Calculated properties

clean monoclinic ZrO2(-111) surface, C atom (bonded to 3 F and C; one of 2 alike) of intact adsorbed hexafluoroacetylacetone (enol), coverage 0.75 × 10¹⁴ cm⁻² / PBEsol ΔSCF on r2SCAN+rVV10 geometries (remark: not checked against measurements; at best metastable, as a reacted form is lower) / C 1s BE shift relative to the free Hhfac molecule (C bonded to 3 F and C), 2-atom average -1.63 eV
p(2×2) asymmetric-dimer phase of clean Si0.5Ge0.5(100), C atom (bonded to 3 H and C) of intact adsorbed EtOH, coverage 0.82 × 10¹⁴ cm⁻² / r2SCAN ΔSCF on r2SCAN+rVV10 geometries (remark: not checked against measurements; one random arrangement of the alloy) / C 1s BE shift relative to the free EtOH molecule (C bonded to 3 H and C) 0.03 eV / initial-state part of the C 1s shift (relative to C bonded to 3 H and C in gaseous EtOH) 1.68 eV / final-state (screening) part of the C 1s shift (relative to C bonded to 3 H and C in gaseous EtOH) -1.65 eV
(0001)-oriented wurtzite-phase ZnO, surface-hydroxylated to 5.6 bridging OH groups/nm², C atom (in C4H10Al; bonded to 2 H, C and Al; C-C 1.54 Å, C-Al 2.07 Å) of reacted AlEt3 (split into C4H10Al (on O) and C2H5 (on Zn)), coverage 0.92 × 10¹⁴ cm⁻² / HSE06 ΔSCF on r2SCAN+rVV10 geometries (remark: not checked against measurements; the slab has an unscreened polarization field; other products may be lower) / core-level shift (CLS) of C 1s relative to carbon bonded to 2 H, one C and one Al in the free AlEt3 molecule -2.24 eV
pristine bixbyite-type In2O3(111), C atom (bonded to 3 H and N; C-N 1.44 Å) of intact adsorbed HfCp(NMe2)3, coverage 0.56 × 10¹⁴ cm⁻² / r2SCAN ΔSCF on r2SCAN+rVV10 geometries (remark: not checked against measurements; at best metastable, as a reacted form is lower) / C 1s binding energy shift vs. C bound to 3 H and N in HfCp(NMe2)3 vapor -0.30 eV / C 1s BE shift (initial-state only, vs. C bound to 3 H and N in CpHf(NMe2)3 gas) 0.63 eV / C 1s final-state shift with respect to C bonded to 3 H and N in the free HfCp(NMe2)3 molecule -0.93 eV
SiO2 film on (11-20)-oriented 4H-SiC, C atom (bonded to 1 C at 1.58 Å and 3 Si at 1.89 to 1.96 Å; 1.7 Å from the defect's centre; 3.7 Å into the 4H-SiC from the interface) at a Si vacancy (charge -1; spin moment 1 μB; 2.2 Å into the 4H-SiC from the interface) in a stack / HSE06 ΔSCF (remark: atoms' shifts narrowly missed their lab check; one small model of the interface; the mean of any spin-split line; includes a wider rearrangement of the stack; atoms move off their sites) / C 1s core-level shift relative to the same atom in the defect-free structure 0.30 eV
F/Si(100)-(2×1) (1 ML, one F per dimer atom), C atom (in C7H5CoO2; bonded to H, 2 C and Co; one of 5 alike) of reacted CoCp(CO)2 (inserted into a surface Si-Si bond), coverage 0.85 × 10¹⁴ cm⁻² / HSE06 ΔSCF on r2SCAN+rVV10 geometries (remark: not checked against measurements; other products may be lower) / core-level C 1s binding-energy shift (relative to C bonded to H, 2 C and Co in gaseous CoCp(CO)2) -0.33 eV
pristine tungsten (110) substrate, C atom (bonded to 3 H and C; one of 4 alike) of intact adsorbed Si(OEt)4, coverage 0.88 × 10¹⁴ cm⁻² / r2SCAN ΔSCF on r2SCAN+rVV10 geometries (remark: not checked against measurements; partly dissociated, with a bond stretched by over 18%; at best metastable, as a reacted form is lower) / core-level C 1s binding-energy shift (relative to C bonded to 3 H and C in gaseous Si(OEt)4, after adding the adsorbate-free surface's work function) -0.40 eV / initial-state part of the C 1s shift (relative to C bonded to 3 H and C in gaseous Si(OEt)4, after adding the adsorbate-free surface's work function) 1.54 eV / final-state (screening) part of the C 1s shift (relative to C bonded to 3 H and C in gaseous Si(OEt)4, after adding the adsorbate-free surface's work function) -1.94 eV
pristine ruthenium (0001) substrate, C atom (bonded to H and 2 C, and to Ru of the surface; one of 4 alike) of intact adsorbed RuCp2, coverage 0.99 × 10¹⁴ cm⁻² / r2SCAN ΔSCF on r2SCAN+rVV10 geometries (remark: not checked against measurements; partly dissociated, with a bond stretched by over 18%) / work-function-corrected C 1s BE shift (adsorbate-free surface Φ added) relative to C bonded to H, 2 C and Ru in gas-phase Ru(C5H5)2 -0.93 eV / initial-state part of the C 1s shift (relative to C bonded to H, 2 C and Ru in gaseous RuCp2, after adding the adsorbate-free surface's work function) 1.67 eV / final-state (screening) part of the C 1s shift (relative to C bonded to H, 2 C and Ru in gaseous RuCp2, after adding the adsorbate-free surface's work function) -2.60 eV
hydroxylated monoclinic HfO2(-111), with 2.3 terminal OH, 2.3 bridging OH and 2.3 H2O per nm², C atom (in C4H13N2Si; bonded to 3 H and N; one of 4 alike) of the adsorbed product of the step O-H* + SiH(NMe2)3 → O-SiH(NMe2)2* + HNMe2, coverage 0.76 per nm² / PBEsol ΔSCF on r2SCAN+rVV10 geometries (remark: not checked against measurements; the product may have lower forms) / shift in carbon 1s binding energy from that of carbon bonded to 3 H and N in tris(dimethylamino)silane vapour -0.90 eV
bare rutile-phase TiO2 (110) substrate, C atom (in C5H7O2; bonded to 3 H and C; one of 2 alike) of reacted acetylacetone (enol) (split into C5H7O2 (on Ti) and H (on O)), coverage 0.87 × 10¹⁴ cm⁻² / r2SCAN ΔSCF on r2SCAN+rVV10 geometries (remark: not checked against measurements; other products may be lower) / core-level shift of C 1s with respect to the C bonded to 3 H and C in gaseous acetylacetone, averaged over 2 such atoms -0.19 eV / initial-state part of the C 1s shift (relative to C bonded to 3 H and C in gaseous Hacac, a mean over 2 such atoms) 1.15 eV / final-state (screening) part of the C 1s shift (relative to C bonded to 3 H and C in gaseous Hacac, a mean over 2 such atoms) -1.34 eV
bare, unpassivated (100) TiN, C atom (in C3H8N; bonded to 3 H and N) of the adsorbed product of the step Hf(NEtMe)4 → Hf(NEtMe)3* + NEtMe*, coverage 0.86 × 10¹⁴ cm⁻² / RPBE ΔSCF on r2SCAN+rVV10 geometries (remark: not checked against measurements; the product may have lower forms; the hole is probably overscreened in this small cell) / core-level C 1s binding-energy shift (relative to C bonded to 3 H and N in gaseous Hf(NEtMe)4, a mean over 4 such atoms, after adding the adsorbate-free surface's work function) -1.91 eV
zinc blende indium phosphide, C incorporated on the P sublattice adjacent to C incorporated on the P sublattice, charge +2, atom: C with 1 C at 1.26 Å and 1 In at 2.32 Å, part of the defect / r2SCAN ΔSCF (remark: such values missed their lab check; one k-point can split like atoms by about 0.3 eV) / C 1s BE shift referenced to the carbon-on-phosphorus defect with charge -1 2.26 eV / C 1s initial-state CLS vs. C_P (q = -1) 1.50 eV / core-hole screening contribution to the C 1s binding-energy shift with respect to substitutional C_P with charge -1 0.76 eV
gaseous butane, C atom (bonded to 2 H and 2 C; one of 2 alike), isolated, in vacuum / CCSD(T) with a fixed core hole on r2SCAN+rVV10 geometries / C 1s binding energy shift relative to C bonded to 4 H in gas-phase CH4 -0.38 eV
p(2×2)-O/Ir(111) (0.25 ML, fcc hollow), C atom (bonded to 3 H and N; one of 8 alike) of intact adsorbed Ti(NMe2)4, coverage 0.98 × 10¹⁴ cm⁻² / r2SCAN ΔSCF on r2SCAN+rVV10 geometries (remark: not checked against measurements; partly dissociated, with a bond stretched by over 18%) / core-level C 1s binding-energy shift (relative to C bonded to 3 H and N in gaseous Ti(NMe2)4, a mean over 8 such atoms, after adding the adsorbate-free surface's work function) -0.60 eV / initial-state part of the C 1s shift (relative to C bonded to 3 H and N in gaseous Ti(NMe2)4, a mean over 8 such atoms, after adding the adsorbate-free surface's work function) 1.32 eV / final-state (screening) part of the C 1s shift (relative to C bonded to 3 H and N in gaseous Ti(NMe2)4, a mean over 8 such atoms, after adding the adsorbate-free surface's work function) -1.92 eV
α-cristobalite SiO2(101) with 4.9 Q³ silanols/nm², C atom (in C12H33N4Ti; bonded to 3 H and C; one of 4 alike) of reacted Ti(NEtMe)4 (turned into C12H33N4Ti (with H from the slab, on O)), coverage 0.61 × 10¹⁴ cm⁻² / PBEsol ΔSCF on r2SCAN+rVV10 geometries (remark: not checked against measurements; other products may be lower) / core-level C 1s binding-energy shift (relative to C bonded to 3 H and C in gaseous Ti(NEtMe)4) 0.10 eV
bare α-Al2O3(0001), C atom (bonded to 3 H and N) of intact adsorbed HNEtMe, coverage 0.73 per nm² / PBEsol ΔSCF on r2SCAN+rVV10 geometries (remark: not checked against measurements) / core-level C 1s binding-energy shift (relative to C bonded to 3 H and N in gaseous HNEtMe) 0.15 eV
bare (010) surface of NiSi (space group Pnma, b < a and b < c), C atom (bonded to 2 H and 2 C) of intact adsorbed CpH, coverage 0.89 × 10¹⁴ cm⁻² / PBEsol ΔSCF on r2SCAN+rVV10 geometries (remark: not checked against measurements; the thin slab distorts; the surface is metastable, as it has a lower form) / core-level C 1s binding-energy shift (relative to C bonded to 2 H and 2 C in gaseous CpH, after adding the adsorbate-free surface's work function) -1.77 eV
amorphous Si3N4 with surface densities of 4.3 F per nm² and 4.3 NH per nm², C atom (bonded to 3 H and N; one of 8 alike) of intact adsorbed Hf(NMe2)4, coverage 0.86 × 10¹⁴ cm⁻² / r2SCAN ΔSCF on r2SCAN+rVV10 geometries (remark: not checked against measurements; one small patch, and a learned potential made the glass; the surface is metastable, as it has a lower form) / core-level shift of C 1s, referenced to C bonded to 3 H and N in isolated Hf(NMe2)4, mean of 8 such atoms -0.11 eV / ΔBE_initial(C 1s) vs. C bonded to 3 H and N in gas-phase Hf(NMe2)4, 8-atom mean 0.70 eV / ΔE_FS for C 1s relative to C bonded to 3 H and N in gaseous Hf(NMe2)4, mean of 8 such atoms -0.81 eV
bare amorphous InGaZnO4, C atom (bonded to 3 H and N; one of 6 alike) of intact adsorbed ZrCp(NMe2)3, coverage 0.86 per nm² / r2SCAN ΔSCF on r2SCAN+rVV10 geometries (remark: not checked against measurements; one small patch, and a learned potential made the glass; at best metastable, as a reacted form is lower) / C 1s BE shift vs. C bonded to 3 H and N in ZrCp(NMe2)3(g) 0.22 eV / initial-state part of the C 1s shift (relative to C bonded to 3 H and N in gaseous ZrCp(NMe2)3) 1.28 eV
bare rutile-phase SnO2 (110) substrate, C atom (in C3H9Si; bonded to 3 H and Si; C-Si 1.88 Å) of reacted SiMe3Cl (split into C3H9Si (on O) and Cl (on Sn)), coverage 0.78 × 10¹⁴ cm⁻² / HSE06 ΔSCF on r2SCAN+rVV10 geometries (remark: not checked against measurements; other products may be lower) / C 1s binding energy shift relative to C bonded to 3 H and one Si in gas-phase SiMe3Cl 0.05 eV
bare, unpassivated (10-10) GaN, C atom (in CH3; bonded to 3 H, and to Ga of the surface) of reacted AlMe2(OiPr) (split into C4H10AlO (on Ga and N) and CH3 (on Ga)), coverage 1.01 × 10¹⁴ cm⁻² / r2SCAN ΔSCF on r2SCAN+rVV10 geometries (remark: not checked against measurements; other products may be lower) / C 1s core-level shift (CLS) referenced to C coordinated by 3 H and Al in the free Al(CH3)2(OiPr) molecule -1.30 eV / initial-state part of the C 1s shift (relative to C bonded to 3 H and Al in gaseous AlMe2(OiPr)) 0.45 eV / final-state (screening) part of the C 1s shift relative to C bonded to 3 H and Al in gaseous AlMe2(OiPr) -1.75 eV
bare Co(0001), C atom (bonded to 2 H, C and Ga; C-C 1.53 Å, C-Ga 2.05 Å; one of 2 alike) of intact adsorbed GaEt3, coverage 1.19 per nm² / RPBE ΔSCF on r2SCAN+rVV10 geometries (remark: not checked against measurements; at best metastable, as a reacted form is lower) / core-level C 1s binding-energy shift (relative to C bonded to 2 H, C and Ga in gaseous GaEt3, after adding the adsorbate-free surface's work function) -1.45 eV
distorted cubic TaN(100) without adsorbates, C atom (bonded to 2 H, N and C; one of 4 alike) of intact adsorbed Zr(NEtMe)4, coverage 0.65 × 10¹⁴ cm⁻² / RPBE ΔSCF on r2SCAN+rVV10 geometries (remark: not checked against measurements; the thin slab distorts; the surface is metastable, as it has a lower form; the slab is probably too thin, so it may be 0.4 eV off; the hole is probably overscreened in this small cell) / core-level C 1s binding-energy shift (relative to C bonded to 2 H, N and C in gaseous Zr(NEtMe)4, after adding the adsorbate-free surface's work function) -1.09 eV
pristine copper (100) substrate, C atom (bonded to 3 H and Si; one of 3 alike) of intact adsorbed SiMe3Cl, coverage 0.99 × 10¹⁴ cm⁻² / PBEsol ΔSCF on r2SCAN+rVV10 geometries (remark: not checked against measurements; the hole is probably overscreened in this small cell) / vacuum-referenced C 1s binding-energy shift (work function of the adsorbate-free surface added) vs. C bonded to 3 H and Si in gas-phase trimethylsilyl chloride -1.03 eV